Simulation summary

PBEsol predicts that (Na, Ta) co-substituted perovskite CaTiO3 (4 Na on Ca sites and 4 Ta on Ti sites per 8 formula units) (one quasi-random cell, stress-free, space group P1, pseudocubic axes a ≤ b ≤ c) (remark: the same calculation in PBEsol on the r2SCAN+rVV10 structure missed its lab check) has a high-frequency dielectric constant along a of 5.66, a relative permittivity at optical frequencies for E ∥ b of 5.59 and an optical-frequency dielectric constant for E ∥ c of 5.49.

HSE06 predicts that Sr substituting for Pb (Sr(Pb)) in ordered PbZr0.5Ti0.5O3 (R3m) (on the 3a site with 9 O neighbours at a mean 2.77 Å, with the pure elements as reservoirs) (remark: a lower state may be missing; not checked against measurements) has a ΔHf (EF = E_VBM + Eg/2) of -4.39 eV, a thermodynamically stable charge state at EF = E_VBM + Eg/2 of 0.00 e and a defect formation energy at the valence band maximum (q = 0) of -4.39 eV.

r²SCAN+rVV10 predicts that a zero-bias MIM junction of FE Hf0.5Zr0.5O2(001) (Pca2_1) with Mo(110) on both sides (8 cation planes thick, ordered alloy, bcc Mo strained to fit the film, single domain, polarization counted from cubic fluorite, with Si in place of all the outermost cations at its top interface, polarized away from the top interface) (remark: not checked against measurements) has an E⊥ in the film (normal to the film plane, negative if opposing P) of -1.4 MV/cm.

HISS gives the H–F complex (H(i)–F(O)) in ordered Hf0.5Zr0.5O2 (Pc) (on the O site with 1 Hf + 2 Zr neighbours at a mean 2.11 Å, net spin 1 μB at charge +1 and 0 μB at charge 0, in a metastable form at charge 0) (remark: one charge is never the lowest (negative U); such values missed their lab check) a Franck–Condon relaxation energy in charge state +1 after a vertical transition from charge state 0 of 1.45 eV, a Huang–Rhys factor in charge state +1, starting from the geometry of charge state 0 of 52, an effective phonon energy ħΩ in charge state +1, along the +1/0 configuration coordinate of 24 meV and an effective phonon energy ħΩ in charge state 0, along the +1/0 configuration coordinate of 28 meV.

r²SCAN on HSE06 geometries gives S substituting for Si (S(Si)) in zinc-blende Si0.5Ge0.5 (an ordered alloy, charge +1, spin 1/2, about Td symmetry) a total spin population on the Ge atoms of 0.69 electrons, a total spin population on the S atoms of 0.05 electrons and a total spin population on the Si atoms of 0.27 electrons.

r2SCAN predicts that an In atom (bonded to 5 O and 1 H; to 5 O without the defect; 2.05 Å from the defect) at an O vacancy with one H 3.5 Å away (charge -1; as H on metal; the missing O was bonded to 3 In and 1 Zn; the metals nearest to the vacant site are In at 1.9 Å, In at 2.2 Å, In at 2.2 Å, In at 2.4 Å and Zn at 2.9 Å) in amorphous In-Ga-Zn-O (In:Ga:Zn = 4:2:3) (remark: not checked against measurements; a learned potential made the glass; it may ionize in a larger cell; metals trap two of the electrons, and in HSE06 such forms are almost never as stable as charge +1; without the cell's charged background, about 0.2 eV higher per unit of positive charge; with the core hole its sign may differ) has an initial-state contribution to the In 1s binding energy shift from the average over In atoms in the defect-free film of -0.77 eV and an initial-state ΔBE(In 1s) vs. the same atom without the defect of -0.62 eV.

RPBE on r²SCAN geometries gives In substituting for Co (In(Co)) in CoSi2 (Fm-3m) (rich limits set by the pure elements or spontaneous vacancies, ignoring other compounds) (remark: not checked against measurements) a defect formation energy of dissolved In, Co-rich chemical potentials, bulk In reference of 4.03 eV and a defect formation energy of dissolved In, Si-rich chemical potentials, bulk In reference of 2.80 eV.

HSE06 on r²SCAN geometries gives an O atom (bonded to 4 In; 2.61 Å from the defect) at two interstitial H from a split H2 (charge 0; as one H on metal and a hydroxyl; the metals nearest to either H are In at 1.9 Å, In at 2.4 Å, Ga at 2.4 Å, In at 2.5 Å and In at 2.9 Å) in a-In-Ga-O (cation ratio In:Ga = 3:1) (remark: such values missed their lab check; a learned potential made the glass) a C_Q (e²qQ/h) of ¹⁷O of -1.68 MHz.

transition-state theory on r²SCAN+rVV10 with PBEsol's prefactor gives a single Pt adatom on Rh(110) (remark: this method missed its lab check on barriers; the slab's magnetism may be an artefact) a hopping rate per path in the easiest direction at 25 °C of 0.18 s⁻¹, a hopping rate per path in the easiest direction at 100 °C of 70 s⁻¹, a hopping rate per path in the easiest direction at 250 °C of 64000 s⁻¹ and a hopping rate per path in the easiest direction at 400 °C of 2.8e+06 s⁻¹.

r²SCAN molecular dynamics gives one impact of a neutral 50 eV Ar atom on bare Ge(100)-p(2×2) surface with asymmetric dimers (incident along the normal, aimed at a point 0.1 Å from the highest Ge atom, on a line that passes 0.10 Å from Ge at the top and 1.87 Å from Ge 1.6 Å below the top, slab at 0 K, depths below the host's highest atom, negative above it) (remark: one trajectory, not a mean) a projectile dNN (t = 0.8 fs) of 3.87 Å, a projectile dNN (t = 5 fs) of 3.22 Å, a projectile dNN (t = 9.2 fs) of 2.58 Å, a projectile dNN (t = 13.5 fs) of 1.94 Å, a projectile dNN (t = 18.2 fs) of 1.36 Å and a projectile dNN (t = 20.3 fs) of 1.31 Å.

HISS predicts that a vacancy on the Si site near the interface of the HfO2/SiO2 layers on Si(001) (1.7 Å into the Si from interface 1, the upper (001) face of Si against SiO2, at a site bonded to 4 Si, Fermi level at the VBM of Si, against Si) (remark: one site in one model; a nearby site is lower; a lower state of another sort isn't counted; the defect moves or rebonds away from this site; includes a wider rearrangement of the stack; not checked against measurements) has a defect formation energy in charge state +1 of 3.22 eV.

rev-vdW-DF2 gives the band of the O-H stretch of hydrogen-bonded OH bonded to two Hf (one mode per cell) at the reacting site before the step O-H* + O-MoO2Cl* → (O)2MoO2* + HCl (earlier: MoO2Cl2 binds at O-H and loses Cl as HCl) on hydroxylated m-HfO2(001) (7.6 μ-OH per nm²) (1.1 nm² cell) (remark: not checked against measurements) a per-cell infrared absorption intensity for light polarized normal to the surface of 2.2 km/mol.

r2SCAN predicts that WC (P-6m2) (WC-type structure, in tension along [10-11], other stresses relaxed) has a true tensile stress at 1% strain of 6.67 GPa, a true tensile stress at 2.5% strain of 16.1 GPa, a true tensile stress at 5% strain of 29.6 GPa, a true tensile stress at 7.5% strain of 40.0 GPa, a true tensile stress at 10% strain of 46.5 GPa and a true tensile stress at 12.5% strain of 48.4 GPa.

PBEsol predicts that the band of the Si-O stretch of O bonded to Hf and Si (one mode per cell) at the reacting site after the step O-H* + O-Hf(OMe)3* → (O)2Hf(OMe)2* + MeOH (earlier: Hf(OMe)4 monomer binds at O-H and loses OMe as MeOH) on amorphous SiO2 slab bearing 4.1 OH per square nanometer of surface (1.5 nm² cell) (remark: not checked against measurements; one small patch, and a learned potential made the glass; the product may have lower forms; rough, from few k-points) has an in-plane IR intensity per cell (x + y) of 1500 km/mol.

HSE06 predicts that La on Al's site next to La on Al's site in α-Al2O3 (R-3c) (in its lowest form at each charge) (remark: the supercell may bias an open shell's anisotropy; not checked against measurements) has a thermodynamic transition level ε(0/-1) relative to the valence band maximum at a hydrostatic volumetric strain of -1.5% of 8.150 eV, a (0/-1) charge transition level above the VBM at -2% biaxial strain in the (001) plane of 8.027 eV, a defect level E(0/-1) − Ev in the most stable orientation, uniaxially stressed along [100] to -1% strain of 8.034 eV and a defect level E(0/-1) − Ev in the most stable orientation, uniaxially stressed along [100] to +1% strain of 8.002 eV.

PBEsol on HSE06 geometries gives the Be–P complex (Be(i)–P(N)) in wurtzite GaN (P6_3mc) (charge +1, spin 1/2, about Cs symmetry, nucleus: Ga with 4 N at 1.93 to 1.94 Å, 4.57 Å from the atom with the most spin) (remark: this charge is never the stable one; the isotropic part lacks core polarization) a gallium-69 contact hyperfine constant of 75.6 MHz and a dipolar hyperfine coupling T(⁶⁹Ga) (A∥ = A_iso + 2T) of 2.11 MHz.